At the HISS level, an O vacancy near the interface of monoclinic HfO₂(001) on amorphous SiO₂ (0.6 Å into the amorphous SiO2 from interface 2, at a site bonded to 1 Hf + 1 Si) (remark: one site in one model; one charge is only metastable; the same calculation in HSE06 missed its lab check) shows a height of the -1/-2 charge-state transition level above the valence band maximum of monoclinic HfO₂ of 6.62 eV.